Cs2O3Pb2 in R-3m by r2SCAN+rVV10 => calculated lowest direct bandgap 1.483 eV